DFT results

1. hydroxylated (0001) surface of α-quartz SiO2 with 9.7 geminal Si-OH groups per nm², etch step (*O)2SiF2 + HBr(g) → (*O)SiBrF2 + *OH (HBr breaking the Si-O back bond), 1.44 nm² supercell: transition-state theory on RPBE//r²SCAN+rVV10 (remark: r2SCAN+rVV10 missed its lab check on barriers) log10 reaction rate (s⁻¹ per free site, from gas, 1 Torr, 25 °C) -30.8, log10 reaction rate (s⁻¹ per free site, from gas, 1 Torr, 250 °C) -16.9, log10 reaction rate (s⁻¹ per free site, from gas, 1 Torr, 600 °C) -9.4
2. fluorinated (-111)-oriented slab of monoclinic HfO2 with 18.3 × 10¹⁴ fluorine atoms per cm², ligand transfer F* + BCl3 → Cl* + BFCl2, which hands Cl to a top Hf atom (originally bonded to 5 F and 3 O), surface unit cell of 1.31 nm²: transition-state theory on r²SCAN+rVV10 (remark: this method missed its lab check on barriers; a lower path may exist; a surface atom is also pulled from its site; the starting site has a lower form; the surface is metastable, as it has a lower form) log10 of the rate per empty site in s⁻¹ for gas-phase reactant at 1 Torr crossing the barrier at 150 °C -5.3, log10 of the rate per empty site in s⁻¹ for gas-phase reactant at 1 Torr crossing the barrier at 250 °C -4.1, log10 of the rate per empty site in s⁻¹ for gas-phase reactant at 1 Torr crossing the barrier at 350 °C -3.2, log10 k_ads→TS (s⁻¹) at 150 °C, adsorbed state as reactant 0.9, log10 k_ads→TS (s⁻¹) at 250 °C, adsorbed state as reactant 2.9, log10 k_ads→TS (s⁻¹) at 350 °C, adsorbed state as reactant 4.4
3. bare tetragonal SrTiO3(001), TiO2-ended, etch step CH3F(g) → CH3 (on 1 O) + F (on 1 Ti) (CH3F breaking its C-F bond), 1.21 nm² cell: transition-state theory on r²SCAN+rVV10 (remark: not checked against measurements) log10 of the rate per empty site in s⁻¹ for gas-phase reactant at 1 Torr crossing the barrier at 250 °C -8.3, log10 of the rate per empty site in s⁻¹ for gas-phase reactant at 1 Torr crossing the barrier at 600 °C -4.0, log10 k_ads→TS (s⁻¹) at 25 °C, adsorbed state as reactant -16.1, log10 k_ads→TS (s⁻¹) at 250 °C, adsorbed state as reactant -4.0, log10 k_ads→TS (s⁻¹) at 600 °C, adsorbed state as reactant 2.5
4. amorphous InGaZnO4 with no adsorbates or capping groups, etch step *ZnCl + HCl(g) → *ZnCl-Cl + H (on 1 O) (HCl splitting its H-Cl bond; once the site has reacted with 1 HCl), at a site with one Zn that starts bonded to O at 1.96, O at 1.97, O at 2.05 and Cl at 2.30 Å, 1.16 nm² cell: transition-state theory on rev-vdW-DF2//r²SCAN+rVV10 (remark: not checked against measurements; a barrierless path may exist; one patch of a glass that a learned potential made; the reference surface relaxed to a lower form) log10 reaction rate (s⁻¹ per free site, from gas, 1 Torr, 600 °C) 4.5, log10 of the elementary-step rate constant in s⁻¹ from the adsorbed state at T = 25 °C 9.5, log10 of the elementary-step rate constant in s⁻¹ from the adsorbed state at T = 250 °C 10.9, log10 of the elementary-step rate constant in s⁻¹ from the adsorbed state at T = 600 °C 11.6
5. (0001)-oriented β-Si3N4 covered by OH and NH species at respective areal densities of 6.0 and 6.0 per nm², etch step (*N)SiF3 + HCl(g) → *NH + SiClF3(g) (HCl breaking the last Si-N back bond; once the site has reacted with 2 HF), 1.50 nm² supercell: transition-state theory on HSE06-D3(BJ)//r²SCAN+rVV10 with a ωB97M-V cluster correction (remark: r2SCAN+rVV10 missed its lab check on barriers; the reference surface relaxed to a lower form; the surface is metastable, as it has a lower form) log10 reaction rate (s⁻¹ per free site, from gas, 1 Torr, 25 °C) -10.6, log10 reaction rate (s⁻¹ per free site, from gas, 1 Torr, 250 °C) -5.1, log10 reaction rate (s⁻¹ per free site, from gas, 1 Torr, 600 °C) -2.1, log10 of the elementary-step rate constant in s⁻¹ from the adsorbed state at T = 25 °C -7.3, log10 of the elementary-step rate constant in s⁻¹ from the adsorbed state at T = 250 °C 1.0, log10 of the elementary-step rate constant in s⁻¹ from the adsorbed state at T = 600 °C 5.5
6. H/Ge(110), reaction AsH3(g) + H* → AsH2* + H2(g) (exchange with a surface group; the two bonds swap partners) at a surface Ge atom, surface cell area 1.36 nm²: transition-state theory on ωB97M-V//r²SCAN+rVV10 (remark: not checked against measurements) base-10 logarithm of the per-site rate (s⁻¹, per free site) of barrier crossing from the gas at 1 Torr and 300 °C -16.1, base-10 logarithm of the per-site rate (s⁻¹, per free site) of barrier crossing from the gas at 1 Torr and 400 °C -13.2, base-10 logarithm of the per-site rate (s⁻¹, per free site) of barrier crossing from the gas at 1 Torr and 500 °C -11.1, log10 k_ads→TS (k in s⁻¹) at 300 °C -8.0
7. clean Ge(001)-(2×1) with its surface layer replaced by Si, reaction Ge2H6(g) → GeH3* + GeH3* (dissociative adsorption; the two halves go to facing atoms of two dimer rows) at whichever two nearby dimer atoms give the lowest path (bare Si and bare Si), surface cell area 2.56 nm²: transition-state theory on RPBE//r²SCAN+rVV10 (remark: r2SCAN+rVV10 missed its lab check on barriers; a state with two lone dangling bonds may have a lower, spin-polarized form) base-10 logarithm of the per-site rate (s⁻¹, per free site) of barrier crossing from the gas at 1 Torr and 300 °C -6.0, base-10 logarithm of the per-site rate (s⁻¹, per free site) of barrier crossing from the gas at 1 Torr and 400 °C -4.8, base-10 logarithm of the per-site rate (s⁻¹, per free site) of barrier crossing from the gas at 1 Torr and 500 °C -4.0
8. Si(100)-(2×1):H with one H on each dimer atom, etch step (*Si)2(*SiH)SiF + HF(g) → (*Si)2SiF2 + *SiH2 (HF breaking the Si-Si dimer bond), surface unit cell of 1.18 nm²: transition-state theory on ωB97M-V//r²SCAN+rVV10 (remark: r2SCAN+rVV10 missed its lab check on barriers) log10 of the rate per empty site in s⁻¹ for gas-phase reactant at 1 Torr crossing the barrier at 25 °C -17.0, log10 of the rate per empty site in s⁻¹ for gas-phase reactant at 1 Torr crossing the barrier at 250 °C -8.3, log10 of the rate per empty site in s⁻¹ for gas-phase reactant at 1 Torr crossing the barrier at 600 °C -3.6, log10 k_ads→TS (s⁻¹) at 25 °C, adsorbed state as reactant -13.2, log10 k_ads→TS (s⁻¹) at 250 °C, adsorbed state as reactant -2.2, log10 k_ads→TS (s⁻¹) at 600 °C, adsorbed state as reactant 3.7
9. monolayer MoSe2, etch step Cl2(g) → Cl (held as an anion, near the surface but with no covalent bond to it) + Cl (on 1 Se) (Cl2 breaking its Cl-Cl bond), surface unit cell of 1.51 nm²: transition-state theory on rev-vdW-DF2//r²SCAN+rVV10 (remark: not checked against measurements) log10 of the rate per empty site in s⁻¹ for gas-phase reactant at 1 Torr crossing the barrier at 25 °C -8.7, log10 of the rate per empty site in s⁻¹ for gas-phase reactant at 1 Torr crossing the barrier at 250 °C -3.8, log10 of the rate per empty site in s⁻¹ for gas-phase reactant at 1 Torr crossing the barrier at 600 °C -1.0, log10 k_ads→TS (s⁻¹) at 25 °C, adsorbed state as reactant -3.5, log10 k_ads→TS (s⁻¹) at 250 °C, adsorbed state as reactant 3.3, log10 k_ads→TS (s⁻¹) at 600 °C, adsorbed state as reactant 6.9
10. otherwise hydrogen-covered Si0.75Ge0.25(001)-(2×1) surface, reaction Si2H6(g) → SiH3* + SiH3* (dissociative adsorption) at the two atoms of one dimer (bare Si and bare Si), surface cell area 2.41 nm²: transition-state theory on r²SCAN+rVV10 (remark: this method missed its lab check on barriers; one random arrangement of the alloy) base-10 logarithm of the per-site rate (s⁻¹, per free site) of barrier crossing from the gas at 1 Torr and 400 °C 1.0, base-10 logarithm of the per-site rate (s⁻¹, per free site) of barrier crossing from the gas at 1 Torr and 600 °C 1.2, base-10 logarithm of the per-site rate (s⁻¹, per free site) of barrier crossing from the gas at 1 Torr and 800 °C 1.4, base-10 logarithm of the per-site rate (s⁻¹, per free site) of barrier crossing from the gas at 1 Torr and 1000 °C 1.5, log10 k_ads→TS (k in s⁻¹) at 400 °C 9.0, log10 k_ads→TS (k in s⁻¹) at 600 °C 9.8
11. clean InP(110), reaction SiH4(g) → SiH3* + H* (dissociative adsorption; SiH3 goes to the P atom and H to the In atom) at two bonded surface atoms (bare In and bare P), 1.47 nm² cell: transition-state theory on rev-vdW-DF2//r²SCAN+rVV10 (remark: r2SCAN+rVV10 missed its lab check on barriers) log10 reaction rate (s⁻¹ per free site, from the gas, 1 Torr, 400 °C) -3.6, log10 reaction rate (s⁻¹ per free site, from the gas, 1 Torr, 550 °C) -2.3, log10 reaction rate (s⁻¹ per free site, from the gas, 1 Torr, 700 °C) -1.4, log10 surface reaction rate constant (s⁻¹, from the adsorbed state, 400 °C) 3.2, log10 surface reaction rate constant (s⁻¹, from the adsorbed state, 550 °C) 4.8, log10 surface reaction rate constant (s⁻¹, from the adsorbed state, 700 °C) 5.9
12. clean Si(001)-(2×1) surface, reaction AsH3(g) → AsH2* + H* (dissociative adsorption; AsH2 goes to the Si atom and H to the C atom) at the two atoms of one dimer (bare Si and bare C), surface cell area 2.36 nm²: transition-state theory on RPBE//r²SCAN+rVV10 (remark: r2SCAN+rVV10 missed its lab check on barriers) base-10 logarithm of the per-site rate (s⁻¹, per free site) of barrier crossing from the gas at 1 Torr and 400 °C -0.9, base-10 logarithm of the per-site rate (s⁻¹, per free site) of barrier crossing from the gas at 1 Torr and 600 °C 0.0, base-10 logarithm of the per-site rate (s⁻¹, per free site) of barrier crossing from the gas at 1 Torr and 800 °C 0.6, base-10 logarithm of the per-site rate (s⁻¹, per free site) of barrier crossing from the gas at 1 Torr and 1000 °C 1.0
13. H-covered GaN(0001), reaction Al(CH3)3(g) + H* → Al(CH3)2* + CH4(g) (exchange with a surface group; the molecule's C atom bonds to the surface group's H atom, and the rest of the molecule stays on the surface) at a surface Ga atom, H on three top atoms in four, 1.05 nm² cell: transition-state theory on r²SCAN+rVV10 (remark: not checked against measurements; other bonds change too) base-10 logarithm of the per-site rate (s⁻¹, per free site) of barrier crossing from the gas at 1 Torr and 700 °C -2.9, base-10 logarithm of the per-site rate (s⁻¹, per free site) of barrier crossing from the gas at 1 Torr and 900 °C -2.4, base-10 logarithm of the per-site rate (s⁻¹, per free site) of barrier crossing from the gas at 1 Torr and 1100 °C -2.1
14. otherwise hydrogen-covered Si0.25Ge0.75(001)-(2×1) surface, reaction SiH2Cl2(g) → SiH2Cl* + Cl* (dissociative adsorption) at the two atoms of one dimer (bare Si and bare Si), surface cell area 2.51 nm²: transition-state theory on RPBE//r²SCAN+rVV10 (remark: r2SCAN+rVV10 missed its lab check on barriers; one random arrangement of the alloy) base-10 logarithm of the per-site rate (s⁻¹, per free site) of barrier crossing from the gas at 1 Torr and 300 °C -1.6, base-10 logarithm of the per-site rate (s⁻¹, per free site) of barrier crossing from the gas at 1 Torr and 400 °C -1.2, base-10 logarithm of the per-site rate (s⁻¹, per free site) of barrier crossing from the gas at 1 Torr and 500 °C -0.8